| compound | space group | case | method | remark | result |
|---|---|---|---|---|---|
| a-Ga-Zn-O (cation ratio Ga:Zn = 5:1) | - | Ga atom (bonded to 4 O at 1.78 to 1.89 Å), defect-free, quenched sample 6 | LAK on r²SCAN geometries | such values missed their lab check; a learned potential made the glass | ⁷¹Ga QCC (C_Q) -16.9 MHz |
| NbAl3 | No. 139 | point defect Bi_Nb, rich limits set by the pure elements or spontaneous vacancies, ignoring other compounds | optB86b-vdW on r²SCAN geometries | not checked against measurements | solution energy of Bi under Nb-rich conditions, relative to bulk Bi 5.54 eV; solution energy of Bi under Al-rich conditions, relative to bulk Bi 3.86 eV |